Calculated properties

* gaseous Fe(OH)(Me-amd), name: (N,N'-dimethylacetamidinato)(hydroxo)iron: ωB97X-D3(BJ) zero-point energy 3.919 eV
* Si(100)-(2×1) with one OH and one H per dimer, all OH on the same side of the dimer row, reaction O-H* + GaMe3 → O-GaMe2* + CH4 (first ligand exchange), 1.18 nm² cell: RPBE//r2SCAN+rVV10 (remark: not checked against measurements) adsorption energy before reaction (negative if bound) 0.21 eV, reaction energy (from the separated reactants to the separated products) -1.04 eV, reaction energy (from the separated reactants to the adsorbed products, before desorption) -0.75 eV
* a-In–Ga–Zn–O with cation ratio In:Ga:Zn = 2:3:1, In atom (bonded to 5 O at 2.11 to 2.21 Å) (the higher in coupling of 2 such), defect-free, quenched sample 2: LAK on r2SCAN geometries (remark: such values missed their lab check, which had only other elements; a learned potential made the glass) quadrupole coupling C_Q of ¹¹⁵In -104 MHz
* an extra Cu atom in amorphous HfAl2O5, mean over cells' lowest sites: DD-PBE0 on r2SCAN geometries (remark: not checked against measurements; a learned potential made the glass) transition level above valence band (+2/+1) 2.99 eV